First-principles data

- amorphous In-Ga-Zn oxide (In:Ga:Zn = 5:1:3), In atom (neighbours O at 2.06, 2.11, 2.24, 2.26 and 2.44 Å; H at 1.86 Å; nearest metal Zn at 3.13 Å; 1.86 Å from the defect) at an O vacancy holding two H (charge +2; as one H on metal and a hydroxyl; the missing O was bonded to 2 In and 2 Zn; nearest metals In at 1.9 Å, Zn at 2.1 Å, Zn at 2.2 Å, In at 2.6 Å and Zn at 3.7 Å): LAK ΔSCF on r2SCAN geometries (remark: not checked against measurements; a learned potential made the glass; without the cell's charged background, about 0.2 eV higher per unit of positive charge) In 3d XPS binding energy shift vs. the mean over In atoms in the defect-free film 0.17 eV
- HfZrO4 in Pc, F on O's site next to Sc on Hf's site, polar orthorhombic phase, Hf and Zr in alternate (001) planes, charge -1, spin 1/2, on the O site with 2 Hf and 1 Zr at a mean 2.11 Å, about C1 symmetry, nucleus: Hf with 7 O at 2.06 to 2.32 Å, 3.26 Å from the atom with the most spin: DD-PBE0 on HSE06 geometries local spin population from Voronoi analysis 0.082 electrons